First-principles data

The neutral Mn vacancy (V_Mn) (4-fold site) in cubic quadruple perovskite CdMn7O12 (40 atoms per supercell) was studied in DFT-PBEsol, where its density of electronic states g(E) within roughly 0.4 eV on either side of the Fermi level equals 0.300 states/eV per atom, its spin polarization ratio near the Fermi energy equals 25.38 %, its total magnetic moment per cell equals 46.9 μB and its highest spin moment of any atom equals 3.416 μB.
VW5Mo6 in Immm was studied in DFT-PBEsol (remark: doubtful: it relaxed to a cell whose proportions differ from the given one's by over 8%), where its density of electronic states g(E) within roughly 0.4 eV on either side of the Fermi level equals 0.504 states/eV per atom.
Within DFT (LDA), BaTaSe3 in P63/mmc is found to have a density of electronic states g(E) within roughly 0.4 eV on either side of the Fermi level of 0.392 states/eV per atom.
Y5La3S8 in R-3m was studied in r²SCAN+SOC, where its density of electronic states g(E) within roughly 0.4 eV on either side of the Fermi level equals 0.481 states/eV per atom.